Computed values

formula, space group, functional, result, experimental value
YNiSn₃, "I4mm, No. 107", r2SCAN meta-GGA, field gradient Vzz (Y) -1.33 ×10²¹ V/m²; field gradient's asymmetry (Y) 0.00; field gradient Vzz (Ni) -2.11 ×10²¹ V/m²; field gradient's asymmetry (Ni) 0.00; quadrupole coupling size (Ni) 8.27 MHz; highest NQR line (Ni) 4.14 MHz, -
Nb₇Ru, "I4/mmm, No. 139", r2SCAN meta-GGA, plasma frequency 6.43 eV; rms Fermi velocity 5.86 ×10⁵ m/s; resistivity times mean free path 7.53 ×10⁻¹⁶ Ω m²; lowest plasma frequency 5.31 eV; highest plasma frequency 6.92 eV; resistivity times mean free path along best axis 6.50 ×10⁻¹⁶ Ω m², -
Y₂Ru₅GeB₂, "P4/mbm, No. 127", r2SCAN meta-GGA, field gradient Vzz (Y) 11.5 ×10²¹ V/m²; field gradient's asymmetry (Y) 0.74; field gradient Vzz (Ge) 8.27 ×10²¹ V/m²; field gradient's asymmetry (Ge) 0.00; quadrupole coupling size (Ge) 39.2 MHz; highest NQR line (Ge) 6.53 MHz, -
RbAgCoCl₄, "P2₁/m, No. 11", r2SCAN+U+rVV10, magnetic moment 0.0 μB per atom, -
Fe₃O₄, "Cmcm, No. 63", r2SCAN+U, formation energy -1.6 eV per atom, "Fe3O4 (magnetite, α, Fd-3m): formation enthalpy = -1118.4 kJ/mol (298 K)"
Y₂Rh₄Ga₅, "Fmmm, No. 69", r2SCAN meta-GGA, "electrons per atom (filled shells, Y 4d) 1.9; band centre from the Fermi level (filled shells, Y 4d) -2.24 eV; electrons per atom (filled shells, Rh 4d) 8.4; band centre from the Fermi level (filled shells, Rh 4d) -2.54 eV; electrons per atom (filled shells, Ga 4s) 1.1; band centre from the Fermi level (filled shells, Ga 4s) -7.16 eV", -
Sr₂Pd₅Cu₅, "Pmmm, No. 47", r2SCAN meta-GGA, "electrons per atom (filled shells, Pd 4d) 9.5; band centre from the Fermi level (filled shells, Pd 4d) -2.60 eV; electrons per atom (filled shells, Cu 3d) 9.8; band centre from the Fermi level (filled shells, Cu 3d) -2.45 eV", -
MnSnF₄, "C2, No. 5", r2SCAN+U+rVV10, mean Bader charge (Mn) 1.66 e; mean Bader charge (Sn) 1.60 e; mean Bader charge (F) -0.82 e, -
Ti₃Ni₂Au₃, "P-62m, No. 189", r2SCAN meta-GGA, field gradient Vzz (Ti) -1.98 ×10²¹ V/m²; field gradient's asymmetry (Ti) 0.63; quadrupole coupling size (Ti) 11.8 MHz; highest NQR line (Ti) 2.43 MHz; field gradient Vzz (Ni) 4.10 ×10²¹ V/m²; field gradient's asymmetry (Ni) 0.00, -
RbBiZn₂Br₈, "R-3, No. 148", r2SCAN+rVV10, mean Bader charge (Rb) 0.89 e; mean Bader charge (Bi) 1.55 e; mean Bader charge (Zn) 1.02 e; mean Bader charge (Br) -0.56 e, -
MnSnWO6, P-31c, r2SCAN+U, hole mass (in the ab plane) 2.7 m_e; hole mass (along c) 5.6 m_e, -
Sr₂PdP₂, "C2/m, No. 12", r2SCAN meta-GGA, mean Bader charge (Sr) 1.41 e; mean Bader charge (Pd) -0.57 e; mean Bader charge (P) -1.13 e, -
χ-Fe₅C₂, -, r2SCAN meta-GGA, log moment slope with log volume 0.82; hydrostatic bulk modulus 222 GPa, -
Cs₂ZrAs₂O₆, "P-3m1, No. 164", HSE06 hybrid DFT, calculated band gap 4.4 eV, -
RbTeS₃, "P-1, No. 2", r2SCAN+rVV10, "band centre from the valence band top (filled shells, S 3p) -2.27 eV", -
Cs4HTeI, I4mm, HSE06 hybrid DFT, calculated band gap 2.9 eV, -
Cu₃SnBr₂F₆, "C2/m, No. 12", r2SCAN+U, mean Bader charge (Cu) 0.84 e; mean Bader charge (Sn) 2.85 e; mean Bader charge (Br) -0.46 e; mean Bader charge (F) -0.74 e, -
Ta4W3Ir, Pmmm, r2SCAN meta-GGA, states at Fermi level with spin-orbit coupling 0.49 per eV per atom; cohesive energy with spin-orbit coupling 7.68 eV/atom, -
Cs2PbBrCl3, I4mm, r2SCAN+rVV10, energy above hull 22 meV/atom; cohesive energy 3.32 eV/atom; density 3.98 g/cm³; formation energy with spin-orbit coupling -1.835 eV/atom, -
C₅H₄BrClCuN, "P2₁/c, No. 14", r2SCAN+rVV10, mean Bader basin volume (N) 13.3 Å³; mean Bader basin volume (H) 6.3 Å³; mean Bader basin volume (Cu) 13.8 Å³; mean Bader basin volume (C) 10.3 Å³; mean Bader basin volume (Br) 31.9 Å³; mean Bader basin volume (Cl) 30.4 Å³, -
CaIr6Si4, P-6m2, r2SCAN meta-GGA, interband ε2 (3 eV) 14; interband ε2 (5 eV) 8.8, -
Ca2Pd4As3, I-4m2, r2SCAN meta-GGA, width of hyperbolic range 0.03 eV; mean interband ε2 from 800 to 2500 nm 23, -
Ca₂PdCu₃As₄, "P-4m2, No. 115", r2SCAN meta-GGA, absorption of a small sphere in water (400 to 700 nm) 21 μm²/μm³; absorption of a small sphere in water (700 to 1350 nm) 7.8 μm²/μm³, -
Li₂CeMoO₄, "I-4m2, No. 119", r2SCAN+U, nearest neighbours (Mo–O) 2.13 Å; nearest neighbours (Li–O) 2.22 Å; nearest neighbours (Ce–O) 2.25 Å, -